Simulation summary

[r2SCAN meta-GGA] Al6Fe (Cmcm), platinum-for-iron substitution (Pt_Fe), sublattice concentration 1/4: lattice constant a = 7.383 Å, lattice constant b = 6.470 Å, lattice constant c = 8.768 Å, mean distance from the doped site to its 10 nearest neighbours = 2.623 Å, change in volume per atom = 2.009 %
[r2SCAN meta-GGA] ZnSnSb2 (I-42d): lattice constant a = 6.327 Å, lattice constant c = 12.63 Å [observed: a = 6.273, c = 12.546 Å (chalcopyrite, 298 K)]
[r2SCAN meta-GGA] ScO (P63/mmc), nitrogen-for-oxygen substitution (N_O), sublattice concentration 1/18: lattice constant a = 3.108 Å, lattice constant c = 5.345 Å, mean distance from the doped site to its 6 nearest neighbours = 2.204 Å, change in volume per atom = 0.173 %
[HSE06 hybrid DFT] InRb3I4 (Cmmm), cesium-for-rubidium substitution (Cs_Rb) (site 1 of 2), sublattice concentration 1/12: lattice constant a = 10.43 Å, lattice constant b = 14.74 Å, lattice constant c = 5.214 Å, mean distance from the doped site to its 6 nearest neighbours = 3.845 Å, change in volume per atom = 0.929 %
[r2SCAN meta-GGA] NbRbCs2OF5 (I4mm), indium-for-niobium substitution (In_Nb), sublattice concentration 1/4: lattice constant a = 6.681 Å, lattice constant c = 9.412 Å, mean distance from the doped site to its nearest neighbour = 2.001 Å, change in volume per atom = 0.795 %
[r2SCAN meta-GGA] Zn6Cr (I4/mmm): lattice constant a = 5.327 Å, lattice constant c = 7.535 Å
[r2SCAN meta-GGA] LaNi2In (R-3m): lattice constant a = 4.455 Å, lattice constant c = 14.03 Å, density = 7.670 g/cm³, mean distance to the nearest neighbour = 2.642 Å, shortest distance between two atoms = 2.605 Å
[r2SCAN meta-GGA] rock-salt InN (Fm-3m), cadmium-for-indium substitution (Cd_In), sublattice concentration 1/16: lattice constant a = 4.660 Å, mean distance from the doped site to its 6 nearest neighbours = 2.401 Å, change in volume per atom = 0.332 %
[r2SCAN meta-GGA] In3SbTe2 (P-3m1), P substituting for Te, 1 in 8: lattice constant a = 4.331 Å, lattice constant c = 10.55 Å, mean distance from the doped site to its 6 nearest neighbours = 2.866 Å, change in volume per atom = -2.825 %
[r2SCAN meta-GGA] Y4C5 (Pbam), Hf substituting for Y (5-fold site), 1 in 16: lattice constant a = 6.563 Å, lattice constant b = 11.81 Å, lattice constant c = 3.665 Å, change in volume per atom = -1.928 %
[r2SCAN meta-GGA] HfN (P-62m): lattice constant a = 5.378 Å, lattice constant c = 3.025 Å, density = 12.65 g/cm³, mean distance to the nearest neighbour = 2.194 Å, mean distance from Hf to its 3 nearest neighbours = 2.211 Å [observed: HfN (Fm-3m): density 14 g/cm³]
[r2SCAN meta-GGA] AlGa2As3 (Cc): lattice constant a = 12.00 Å, lattice constant b = 6.921 Å, lattice constant c = 7.709 Å
[r2SCAN meta-GGA] CuCo2Si2 (P4/mbm), gold-for-cobalt substitution (Au_Co), sublattice concentration 1/12: lattice constant a = 6.632 Å, lattice constant c = 2.589 Å, mean distance from the doped site to its 13 nearest neighbours = 2.645 Å, change in volume per atom = 3.328 %
[r2SCAN meta-GGA] Ti3HfC2N2 (C2/m): lattice constant a = 5.353 Å, lattice constant b = 3.090 Å, lattice constant c = 10.22 Å, density = 7.465 g/cm³, mean distance to the nearest neighbour = 2.157 Å, mean distance from Ti to its 6 nearest neighbours = 2.157 Å
[r2SCAN meta-GGA] Ta4SrLi3O12 (Im-3): lattice constant a = 7.650 Å
[r2SCAN meta-GGA] B3P2Sb (Imm2): lattice constant a = 3.362 Å, lattice constant b = 10.10 Å, lattice constant c = 4.782 Å